First-principles data

Q: What does HSEsol give for AgTmTe₂ (R3̄m, No. 166) (remark: 4f moments left out)?
A: The magnetic moment is 0.00 μB/atom.

Task: estimate the r2SCAN result for Ti3Co4SnSi2 (P3m1).
Answer: magnetic moment 0.00 μB/atom